First-principles data

Formula	Symmetry	Case	experiment	Functional	Remark	Result
stannite Cu2ZnGeS4	-	substitutional vanadium impurity at the Zn site, 1 in every 4 substituted	-	DFT-r2SCAN	-	lattice parameter a 5.303 Å; c-axis length 10.60 Å; mean dopant-site bond length (CN = 4) 2.306 Å; ΔV/V (per-atom volumes) 0.659 %
Ni3AlZn2Ga	C2/m	-	-	LDA (VWN)	doubtful: it includes the strain energy of another functional's geometry	energy of mixing ΔE_mix (reference states: Ni3Zn3Ga and Ni3Al3Ga, both in space group R-3m) 5.284 meV atom⁻¹
WMn2Si	#225	substitutional Ta impurity at the W site (Ta_W), 1 in every 8 substituted	-	DFT-HSE06	-	substitutional energy -0.3 eV
Ag3PdAu2Sn8	Pm	-	-	PET-MAD-S 1.6 (machine-learned potential)	-	transverse elastic wave velocity in the polycrystal 1.427 km s⁻¹; Debye temperature from elastic wave velocities 167.3 K
CdSiAs2	#115	substitutional In impurity at the Si site (In_Si), 1 in every 8 substituted	-	SOGGA	-	average DOS within approximately ±0.4 eV of the Fermi level 0.252 states/eV per atom
MgPtAgGa	#216	-	-	PET-OMAD-S (machine-learned potential)	-	formation energy per atom -0.5 eV per atom
BaSr2Ca3	P4/mmm	Y substituting for Sr, 1 in 8	-	DFT-r2SCAN	-	lattice parameter a 4.676 Å; c-axis length 13.68 Å; mean dopant-site bond length (CN = 14) 4.123 Å; ΔV/V (per-atom volumes) -2.765 %
Mg3Y3AuCu2	#189	-	-	DFT-HSE06	-	average DOS within approximately ±0.2 eV of the Fermi level 0.719 states/eV per atom
(1 1 1)-oriented Mg2Sc6N surface	#225	5.2 Å thick layer	-	MACE-MPA-0 (machine-learned potential)	-	surface energy per unit area 1.0 J m-2
Bi2Te3-type In2Te3	-	-	a = 4.27, c = 29.65 Å (tetradymite type, high-pressure phase)	r²SCAN+D3(BJ)	-	lattice parameter a 4.268 Å; c-axis length 29.34 Å
MnFe4	#166	substitutional Zn impurity at the Mn site (Zn_Mn), 1 in every 7 substituted	-	DFT-r2SCAN	doubtful: the cell isn't fully relaxed	substitutional energy -0.9 eV
SiGeO4	#82	-	-	HSE06+BSE	-	median energy of optical excitations 10.58 eV
Cd3HgSe2S2	Amm2	-	-	DFT-r2SCAN	-	transverse elastic wave velocity in the polycrystal 1.633 km s⁻¹; Debye temperature from elastic wave velocities 182.1 K
fcc Fe	Fm-3m	-	ordered moment 0.7 μB (γ, for Fe, neutron diffraction)	r²SCAN+rVV10	-	average DOS within approximately ±0.4 eV of the Fermi level 0.852 states/eV per atom; spin polarization ratio near the Fermi energy -69.14 %; maximum spin magnetic moment on a single atom 2.897 Bohr magnetons
Ti3TaRu3Co	#99	neutral vacancy on the Ru sublattice (V_Ru) (next to 1 Co, 5 Ru, 4 Ta and 4 Ti), 32-atom simulation cell, with respect to the elemental phases	-	MACE-MPA-0 (machine-learned potential)	-	energy of formation 2.5 eV
(1 0 0)-oriented Ni2SeTe2 surface	#2	10.9 Å thick layer	-	BLYP	doubtful: it includes the strain energy of another functional's geometry	surface energy per unit area 0.1 J m-2